Calculated properties

When Ag2Sn3 in P-3m1 (-1% uniaxial strain along [11-20]) is calculated with DFT-PBE, the density of states within about 0.2 eV of the Fermi level is 0.446 states/eV per atom and the uniaxial stress, positive in tension is -0.329 GPa.
When rock-salt LaSb is calculated with TPSS, the density of states within about 0.2 eV of the Fermi level is 0.139 states/eV per atom.
We ran DFT (LDA) on MoZr2VN4 (molybdenum zirconium vanadium nitride) in P4mm (fixed HfZr2VN4 cell) and found that its density of states within about 0.2 eV of the Fermi level is 0.700 states/eV per atom, its spin polarisation near the Fermi level is 16.66 % and its largest spin moment on one atom is 1.091 μB.
When famatinite-type Cu3AsSe4 is calculated with DFT (LDA), the density of states within about 0.2 eV of the Fermi level is 0.308 states/eV per atom.
We ran LAK on rock-salt BiSe and found that its density of states within about 0.2 eV of the Fermi level is 0.842 states/eV per atom and its mean Fermi velocity is 9.262 10⁵ m/s.
We ran DFT-PBE on FeCoPtNi in Pmmm and found that its density of states within about 0.2 eV of the Fermi level is 0.686 states/eV per atom, its mean Fermi velocity is 3.797 10⁵ m/s, its spin polarisation near the Fermi level is -39.63 % and its largest spin moment on one atom is 2.844 μB.
We ran DFT-r2SCAN on Ag in Im-3m and found that its density of states within about 0.2 eV of the Fermi level is 0.271 states/eV per atom and its mean Fermi velocity is 14.44 10⁵ m/s.
We ran DFT-PBE on orthorhombic NiGe (shear strain of +4.5% between the [100] and [010] directions) and found that its density of states within about 0.2 eV of the Fermi level is 0.330 states/eV per atom, its energy relative to the unstrained cell is 9.033 meV/atom and its shear stress is 4.665 GPa.
We ran MS2 on MoIrGe2 (molybdenum iridium germanide) in P2_1 (biaxially strained by -2.4% in the (001) plane) and found that its density of states within about 0.2 eV of the Fermi level is 0.567 states/eV per atom.
When MoBiI (molybdenum bismuth iodide) in P-6m2 is calculated with DFT (LDA), the density of states within about 0.2 eV of the Fermi level is 1.173 states/eV per atom.
We ran PBE+D3(BJ) on Al4AsPTe3 in P-6m2 and found that its density of states within about 0.2 eV of the Fermi level is 0.296 states/eV per atom.
When Mo3CrN4 (molybdenum chromium nitride) in P-6m2 (biaxially strained by +0.8% in the (0001) plane) is calculated with optB88-vdW, the density of states within about 0.2 eV of the Fermi level is 0.528 states/eV per atom.